{"compound": "TiW5Re4", "space_group": "R-3m", "method": "DFT (r2SCAN)", "hyperbolic bandwidth [eV]": 0.00, "metric chroma (C*)": 3, "L* value": 76, "color coordinate a*": 1, "color coordinate b*": -3, "minimum plasma energy over polarizations [eV]": 4.13}
{"compound": "rhombohedral Ca4TlPb3 intermetallic", "space_group": "No. 166", "method": "DFT (r2SCAN)", "hyperbolic bandwidth [eV]": 0.00, "metric chroma (C*)": 25, "L* value": 84, "color coordinate a*": 1, "color coordinate b*": 25, "minimum plasma energy over polarizations [eV]": 6.50}